Simulation summary

ScNiAl4(110) [P2_1/m, no. 11], thickness t = 3.8 Å | HSE (remark: doubtful) | density of states within about 0.2 eV of the Fermi level: 0.470 states/eV per atom
Ba2WAlO6 [Fm-3m] | optB88-vdW | density of states within about 0.4 eV of the Fermi level: 0.459 states/eV per atom